Within PBEsol + SOC, Ti4WIr3 (I4/mmm) is found to have a TCR at 300 K of 0.36 % per K, a ρ(77 K) of 6.7 uOhm cm, a 8 nm wire resistivity at 300 K along the best of three axes of 46 uOhm cm, a current-weighted MFP at 300 K of 4.0 nm, a transport relaxation time τtr (Drude model, 300 K) of 9.6 fs and an electronic thermal conductivity from the Wiedemann–Franz law at 300 K of 18 W/mK.

Cu2ScCrO4 (P-3m1) (at 600 kelvin) was studied in r2SCAN+U, where its κ_lat equals 14 W/mK, its lattice contribution to thermal conductivity in the isotopically pure limit equals 14 W/mK, its lattice thermal conductivity at a crystallite size of 100 nm equals 9.2 W/mK, its lattice component of thermal diffusivity equals 4.3 mm²/s, its CV equals 3.24 MJ/(m³ K) and its specific-heat-weighted anharmonic phonon linewidth in percent of frequency equals 2.8.